r²SCAN gives VMn [Pm-3m] a shear modulus G of 83 GPa and an elastic modulus of 190 GPa.
r2SCAN+rVV10 gives CBi [P21/c] a net magnetization of 0.00 Bohr magnetons per atom.
r²SCAN gives KAlBi [Immm] a cell volume per atom of 36.9 Å3/atom.
r2SCAN+rVV10 predicts that Y2Te2S [Pbcn] has a cell volume per atom of 30.8 Å3/atom.
G0W0@r2SCAN (with r2SCAN's spin-orbit coupling added) predicts that SbO2 [P-6m2] has a computed G0W0+SOC direct band gap of 3.56 eV and a computed minimum direct gap minus fundamental gap from G0W0 with spin-orbit coupling of 0.51 eV.
r²SCAN predicts that the (10-10) surface of Ti2Cr2GaC3 [P63/mmc] has a workfunction of 4.16 eV.
r2SCAN+rVV10 gives ZnAu3GaSe4 [P4/nmm] a cell volume per atom of 23.4 Å3/atom.
r²SCAN gives MnFeSi5 [P4/nmm] a net magnetization of 0.00 Bohr magnetons per atom.
r²SCAN gives Mn2Co5Sn [Cmmm] a mass per unit volume of 8.66 g/cm³, an E_hull (compound itself excluded from the hull) of 46 meV per atom, an E_coh of 4.25 eV atom⁻¹ and a density of states at the Fermi level of 0.22 per eV per atom.
r2SCAN+rVV10 predicts that germanium disulfide [Pmc21] has a net magnetization of 0.00 Bohr magnetons per atom.
r2SCAN+U gives KRu3Mo2O14 [R-3m] a shear modulus G of 33 GPa and an elastic modulus of 78 GPa.
r2SCAN+rVV10 gives MgPdBi2 [P3m1] a cell volume per atom of 25.4 Å3/atom.
r2SCAN+U predicts that Na3CrF4 [Pm-3m] has a formation enthalpy of -2.48 eV atom⁻¹.
r²SCAN predicts that YCo3Ti2N4 [C2/m] has a formation enthalpy of -1.09 eV atom⁻¹.
r2SCAN+rVV10 predicts that Hg2SnS4 [P-42m] has a shear modulus G of 14 GPa and an elastic modulus of 37 GPa.
r²SCAN gives CoGaGe2 [Cmcm] a cell volume per atom of 18.3 Å3/atom.
r²SCAN predicts that InZr3N5 [P63/mmc] has a mass per unit volume of 6.80 g/cm³, an E_hull (compound itself excluded from the hull) of 263 meV per atom and an E_coh of 5.99 eV atom⁻¹.
r²SCAN predicts that Ga2MoO5 [C2/c] (remark: the magnetic order is undecided) has a net magnetization of 0.05 Bohr magnetons per atom.
r²SCAN gives SiB10P10 [I41md] a mass per unit volume of 2.94 g/cm³, an E_hull (compound itself excluded from the hull) of 29 meV per atom and an E_coh of 5.22 eV atom⁻¹.
r2SCAN+rVV10 gives ZrSbF7 [Cmme] a net magnetization of 0.00 Bohr magnetons per atom.
r²SCAN gives PbZnO3 [R-3] a cell volume per atom of 12.3 Å3/atom.
r²SCAN predicts that Tb2FeGa8 [P4/mmm] has a current spin polarization P (maximized over direction) of 0.00 %, a largest altermagnetic splitting between spin-up and spin-down bands of 0.00 eV and an average altermagnetic spin splitting of 0.000 eV.
HSEsol predicts that KNa2Sb [Fm-3m] (anion: Sb) has a ΔE_hydrolysis (to SbH3) of -0.10 eV per H₂O.
r2SCAN+rVV10 predicts that Ni3BiN [Pm-3m] has a formation enthalpy of 0.11 eV atom⁻¹.
r²SCAN predicts that Ni2AlZr2N5 [Amm2] (remark: the magnetic order is undecided) has a net magnetization of 0.03 Bohr magnetons per atom.
r2SCAN+rVV10 predicts that Mg2CoSe3 [P2/m] has a net magnetization of 0.00 Bohr magnetons per atom.
PBEsol gives cubic potassium tantalate(100) (remark: may be polar) a surface energy per unit area of 1.43 J/m2.
DD-RSH-CAM with spin-orbit coupling predicts that lanthanum fluoride [Pm-3n] has a computed Eg^dir − Eg (DD-RSH-CAM) of 0.12 eV.
r2SCAN+U gives the (001) surface of Sr3Ca5Mn8O24 [Pmc21] a surface energy per unit area of 1.39 J/m2.
r²SCAN predicts that FeNiSbAs [P21/m] has a formation enthalpy of -0.12 eV atom⁻¹.
r²SCAN predicts that CuMnO2 [C2/m] has a net magnetization of 0.00 Bohr magnetons per atom.
r2SCAN+rVV10 gives MgCd2TeSe2 [I-4m2] a mass per unit volume of 5.02 g/cm³, an E_hull (compound itself excluded from the hull) of 24 meV per atom and an E_coh of 2.95 eV atom⁻¹.